{"compound": "rhombohedral Al2AsP(11-20)", "space_group": "R3m", "system": "3.9 Å film", "method": "r2SCAN", "calculated direct gap Eg,dir [eV]": 2.538}